{"compound": "Hg2SeS", "space_group": "P-4m2, tetragonal", "system": "(110) surface plane", "method": "LDA", "IP [eV]": 5.50}
{"compound": "Ba3Fe2WO9", "space_group": "P63mc, hexagonal", "system": "(10-10) surface plane", "method": "r²SCAN+U", "IP [eV]": 4.21}
{"compound": "RbNbO3", "space_group": "P4mm", "system": "(110) surface", "method": "r²SCAN", "IP [eV]": 6.28}
{"compound": "CaY2Se2S2", "space_group": "Pnma, orthorhombic", "system": "(001) surface plane", "method": "r²SCAN+rVV10", "IP [eV]": 6.07}
{"compound": "aluminum oxyfluoride", "space_group": "Pnma, orthorhombic", "system": "(100) surface plane", "method": "r²SCAN+rVV10", "IP [eV]": 7.85}
{"compound": "FeAs2", "space_group": "Pnnm", "system": "(010) surface, no spin", "method": "r²SCAN", "IP [eV]": 5.15}
{"compound": "In3GaN4", "space_group": "Cm, monoclinic", "system": "(010) surface plane", "method": "r²SCAN", "IP [eV]": 5.48}
{"compound": "Mg3TeSe2", "space_group": "Cmc21, orthorhombic", "system": "(110) surface plane", "method": "r²SCAN+rVV10", "IP [eV]": 6.43}
{"compound": "PdNb2O6", "space_group": "C2/c, monoclinic", "system": "(100) surface plane", "method": "r²SCAN+U", "IP [eV]": 5.75}
{"compound": "nickel tungstate", "space_group": "P2/c, monoclinic", "system": "(010) surface plane", "method": "r²SCAN+U", "IP [eV]": 6.96}
{"compound": "NiSb2O4", "space_group": "P42/mbc", "system": "(110) surface", "method": "r²SCAN", "IP [eV]": 5.71}
{"compound": "SrNdCrO4", "space_group": "I4mm", "system": "(100) surface", "method": "r²SCAN", "remark": "4f levels left out", "IP [eV]": 2.89}
{"compound": "AgAlTeS", "space_group": "Cc, monoclinic", "system": "(010) surface plane", "method": "r²SCAN+rVV10", "IP [eV]": 5.68}
{"compound": "zinc azide", "space_group": "P21/c, monoclinic", "system": "(010) surface plane", "method": "r²SCAN+rVV10", "IP [eV]": 7.33}
{"compound": "Ba2MnTe3", "space_group": "Pnma, orthorhombic", "system": "(101) surface plane", "method": "r²SCAN", "IP [eV]": 3.50}
{"compound": "BaAu2SiSe4", "space_group": "C2221", "system": "(011) surface", "method": "r²SCAN+rVV10", "IP [eV]": 5.50}
{"compound": "SrP3", "space_group": "C2/m, monoclinic", "system": "(20-1) surface plane", "method": "r²SCAN", "IP [eV]": 2.99}
{"compound": "sodium triniobate", "space_group": "P21/c, monoclinic", "system": "(001) surface plane", "method": "r²SCAN", "IP [eV]": 8.10}
{"compound": "Sn2TeS", "space_group": "P21/m", "system": "(100) surface", "method": "r²SCAN", "IP [eV]": 4.48}
{"compound": "stannite copper cadmium germanium sulfide", "system": "(001) surface plane", "method": "r²SCAN", "IP [eV]": 5.09}
{"compound": "CuAu-I InAlAs2", "system": "(112) surface plane", "method": "r²SCAN", "IP [eV]": 5.39}
{"compound": "Y3InO6", "space_group": "R-3, rhombohedral", "system": "(21-34) surface plane", "method": "r²SCAN", "IP [eV]": 4.77}
{"compound": "BaAgP", "space_group": "P63/mmc, hexagonal", "system": "(10-12) surface plane", "method": "r²SCAN+rVV10", "IP [eV]": 3.09}
{"compound": "Zn2SnGeN4", "space_group": "Pc", "system": "(010) surface", "method": "r²SCAN", "IP [eV]": 5.62}
{"compound": "Mg2In2Se4S", "space_group": "P-3m1, trigonal", "system": "(0001) surface plane", "method": "r²SCAN", "IP [eV]": 5.57}
{"compound": "CuGaSnSe4", "space_group": "I-4", "system": "(100) surface", "method": "r²SCAN", "IP [eV]": 5.60}
{"compound": "SrMo2O4(AsO4)2", "space_group": "P21/c, monoclinic", "system": "(010) surface plane", "method": "r²SCAN+rVV10", "IP [eV]": 8.01}
{"compound": "SrZr2O5", "space_group": "Pnma, orthorhombic", "system": "(100) surface plane", "method": "r²SCAN", "IP [eV]": 5.20}
{"compound": "NaP4N7", "space_group": "C2/c, monoclinic", "system": "(100) surface plane", "method": "r²SCAN", "IP [eV]": 5.52}
{"compound": "LiBaSb", "space_group": "P63/mmc, hexagonal", "system": "(10-12) surface plane", "method": "r²SCAN+rVV10", "IP [eV]": 3.47}
{"compound": "diaspore-type scandium oxyhydroxide", "system": "(100) surface plane", "method": "r²SCAN", "IP [eV]": 7.19}
{"compound": "Ag3TaTe4", "space_group": "P-43m, cubic", "system": "(100) surface plane", "method": "r²SCAN+rVV10", "IP [eV]": 4.45}